r²SCAN+rVV10 gives the etch step (*O)SiF3 + SF4(g) → *OSF3 + SiF4(g) (SF4 breaking the last Si-O back bond; once the site has reacted with 2 HF) on a-SiO2 (4.1 OH/nm²) (reaction site: Si, initial bonds to F: 1.56, 1.57 and 1.57 Å, to O: 1.60 Å, bond broken: 1.60 Å, cell area: 1.45 nm²) (remark: this method missed its lab check on barriers; one patch of a glass that a learned potential made; one site of one small amorphous model; the surface is metastable, as it has a lower form) an activation barrier (from the adsorbed state) of 0.52 eV, a transition-state energy (relative to the separated reactants) of 0.02 eV and a reverse barrier (from an intermediate) of 0.22 eV.
ωB97M-V//ωB97X-D3(BJ) gives the gas-phase dissociative ionization e⁻ + AlMe2(CF3) → AlMe(CF3) + CH3⁺ + 2 e⁻ (remark: not checked against measurements) a thermochemical threshold energy at 0 K of 13.40 eV.